First-principles data

Task: estimate the r2SCAN result for PtNiSi2 (space group Pmn21).
Answer: D(E) averaged from about 0.2 eV below to about 0.2 eV above EF 0.251 states/eV per atom

Q: What does PBE give for a (100)-oriented surface of tetragonal NbWCr2N2 (space group P4/nmm, no. 129) (7.5 Å film) (remark: doubtful)?
A: The D(E) averaged from about 0.2 eV below to about 0.2 eV above EF is 0.811 states/eV per atom.